r²SCAN gives BeCN2 [P63cm] a formation energy per atom of -0.60 eV per atom.

r2SCAN+rVV10 gives FeLa2Te4 [I-4m2] a formation energy per atom of -1.28 eV per atom.